Simulation summary

Task: estimate the PBEsol with a finer k-mesh on r2SCAN+rVV10 geometries result for an MFM capacitor at V = 0 (film: Pca21 Hf₀.₅Zr₀.₅O₂ (001), both electrodes: Pd (111)) (8-cation-plane slab with ordered cations, fcc Pd epitaxially strained to the slab, atomically abrupt contacts, no domain walls, zero of polarization at cubic fluorite) (remark: the same calculation in r2SCAN+rVV10 missed its lab check; the electrode is strained by up to 5.4%; includes any change in the interface's bonding).
Answer: electron barrier with polarization pointing away from the electrode minus that with it pointing toward the electrode -0.64 eV